First-principles data

r2SCAN+rVV10 predicts that TiRbCl3 (space group P6_3/mmc, no. 194) has a mean atomic volume of 25.4 Å³ per atom.

r²SCAN predicts that CuKAsO4 (space group I-4, no. 82) has a ρ of 3.82 g/cc, a formation energy ΔE_cp relative to the most competing phases of 11 meV/atom and a cohesive energy of the solid of 4.12 eV/atom.

HSE predicts that ScCaNaO3 (space group C2, no. 5) has a calculated band gap of 5.61 eV.

r²SCAN predicts that Sr2FeRuO6 (space group I4/mmm) has a mean atomic volume of 12.1 Å³ per atom.

GGA-PBE gives Al8Sc3Y (space group P-4m2, no. 115) a ΔE_f of -0.49 eV/atom.

GGA-PBE gives Mn2Re (space group Cmcm, no. 63) a mean atomic volume of 12.2 Å³ per atom.

r2SCAN+U gives VCa2O4 (space group I4/mmm, no. 139) a ΔE_f of -3.02 eV/atom.

r²SCAN predicts that delafossite CuRhO2 (space group R-3m) has a calculated direct band gap of 1.46 eV.

HSE gives TlAuF2 (space group I4/mcm) a calculated direct band gap of 2.08 eV, a ρ of 8.61 g/cc and a formation energy ΔE_cp relative to the most competing phases of 257 meV/atom.

r²SCAN gives InNiLi2 (space group F-43m, no. 216) a total magnetic moment per atom of 0.00 Bohr magnetons per atom.

r2SCAN+U predicts that CoCsO2 (space group P-1, no. 2) has a total magnetic moment per atom of 0.00 Bohr magnetons per atom.

HSE predicts that AgBaH3 (space group Pm-3m, no. 221) has a ρ of 5.90 g/cc and a formation energy ΔE_cp relative to the most competing phases of 44 meV/atom.

r2SCAN+U predicts that FeMgK2F6 (space group Immm, no. 71) has a mean atomic volume of 13.3 Å³ per atom.

r2SCAN+rVV10 predicts that Li4NBr (space group R-3m, no. 166) has a total magnetic moment per atom of 0.00 Bohr magnetons per atom.

r²SCAN predicts that beta-NiMn has a ρ of 7.57 g/cc, a formation energy ΔE_cp relative to the most competing phases of -66 meV/atom, a cohesive energy of the solid of 4.23 eV/atom and a density of states at the Fermi energy of 0.51 per eV per atom.

r2SCAN+rVV10 predicts that ZrSnSe3 (space group Pnma) has a mean atomic volume of 27.1 Å³ per atom.

r2SCAN+rVV10 gives Rb2SrTe2O6 (space group R-3m, no. 166) a bulk modulus K of 38 GPa.

r2SCAN+rVV10 predicts that LaHTe (space group P-6m2, no. 187) has a ρ of 6.50 g/cc, a formation energy ΔE_cp relative to the most competing phases of -109 meV/atom and a cohesive energy of the solid of 4.53 eV/atom.

r2SCAN linear response, Monte Carlo gives Fe2SeS (space group P4mm) (transition: Néel) a Néel point calculated by the linear-response method of 285 K.

r2SCAN+rVV10 predicts that RbGaSe2 (space group I-42d) has a ρ of 4.41 g/cc, a formation energy ΔE_cp relative to the most competing phases of 63 meV/atom and a cohesive energy of the solid of 3.40 eV/atom.

HSE gives BeK2F4 (space group I-4, no. 82) a calculated band gap of 8.15 eV.

r²SCAN predicts that Cu2SrGeSe4 (space group Ama2, no. 40) has a mean atomic volume of 26.0 Å³ per atom.

r²SCAN predicts that TiZrAsH (space group P4/nmm, no. 129) has a total magnetic moment per atom of 0.00 Bohr magnetons per atom.

rev-vdW-DF2 predicts that Au4I3Cl (space group Cmm2, no. 35) has a total magnetic moment per atom of 0.00 Bohr magnetons per atom.

r²SCAN predicts that Cr2CuBiO6 (space group P1, no. 1) has a ΔE_f of -1.63 eV/atom.

r2SCAN+D4 gives NSe2Br3 (space group P21/m) a ρ of 4.04 g/cc and a formation energy ΔE_cp relative to the most competing phases of 261 meV/atom.

r²SCAN gives KCrO2 (space group R3m) a ΔE_f of -2.13 eV/atom.

r2SCAN+U gives CoCu2Cl4 (space group I-42m, no. 121) a ρ of 3.61 g/cc and a formation energy ΔE_cp relative to the most competing phases of 33 meV/atom.

r²SCAN predicts that Na4SnS4 (space group P-421c) has a modulus of rigidity of 12 GPa and an elastic modulus of 31 GPa.

r2SCAN with spin-orbit coupling gives PtRuZr2Sb2 (space group R3m, no. 160) a spin splitting at the top of the valence band with the r2SCAN meta-GGA of 1 meV, a CBM spin splitting (r2SCAN) of 37 meV, a CBM Rashba splitting parameter calculated with r²SCAN of 0.22 eV Å, a r²SCAN single-axis weight of the spin polarisation at the bottom of the conduction band of 82 % and an overall weight of one spin axis in the CB-edge spin texture with the r2SCAN meta-GGA of 42 %.

r²SCAN predicts that LuB3O6 (space group R3, no. 146) has a mean atomic volume of 7.9 Å³ per atom.

r²SCAN predicts that Na2Mg3Pb2 (space group Ibam) has a ρ of 4.90 g/cc, a formation energy ΔE_cp relative to the most competing phases of -9 meV/atom, a cohesive energy of the solid of 2.07 eV/atom and a density of states at the Fermi energy of 0.01 per eV per atom.